Calculated properties

| Formula | Symmetry | System | Theory | Remark | Result |
|---|---|---|---|---|---|
| ZnGa₂Se₄ (zinc gallium selenide) | P4̄2m, no. 111 | Bi substituting for Se, 1 in 16 | HSE06 hybrid DFT | - | ΔE_sub 2.3 eV |
| D024 TiPt₃ | P6₃/mmc, no. 194 | Ca substituting for Pt (site 2 of 2), 1 in 24 | r2SCAN meta-GGA | - | lattice parameter a 5.579 Å; unit-cell edge length c 9.124 Å; avg. dopant–NN distance (12 neighbors) 2.843 Å; relative variation of the volume per atom 1.700 % |
| MgCd₅S₂Te₄ | P1, no. 1 | Ga substituting for Cd (site 4 of 5), 1 in 10 | GGA-PBEsol | - | calculated width of the largest electronic gap close to EF 0.200 eV; calculated E_gap (HOMO-LUMO) 0.000 eV |
| Fe₂Ni₁₀AsP | I4/mmm, no. 139 | - | PET-OMat-S (machine-learned potential) | - | enthalpy of formation -0.2 eV/atom |
| CsSnFBr2 | P21/m | (010) surface, 10.9 Å film | PET-MAD-S 1.6 (machine-learned potential) | - | surface energy σ 0.2 J m-2 |
| Au₂Cu₃ | I4/mmm, no. 139 | - | PET-OMat-S (machine-learned potential) | without LO-TO splitting | highest Γ-point phonon frequency 195 1/cm |
| InGa₄NAs₄ | R3m, no. 160 | (112̄0) face, 7.8 Å film | DFT-LDA | - | electron affinity 4.4 eV |
| Ti₅Si₃N | P6₃/mcm, no. 193 | - | r2SCAN meta-GGA | - | density of electronic states g(E) within roughly 0.4 eV on either side of the Fermi level 0.503 states/eV per atom |
| ZrMnIn₃ | P2/m, no. 10 | - | GGA-PBEsol | not the ground state | calculated electronic band gap 0.0 eV |
| Mg₃Zn₂ | Immm, no. 71 | (100) face, 4.4 Å film | GGA-PBEsol | doubtful | density of electronic states g(E) within roughly 0.2 eV on either side of the Fermi level 0.419 states/eV per atom |
| TiCu₂Ag₆ | Immm, no. 71 | - | GGA-PBEsol | - | enthalpy of formation 0.1 eV/atom |
| ScNbP | Pnma, no. 62 | (001) face, 12.3 Å film | GGA-PBEsol | - | E_vac − EF 3.6 eV |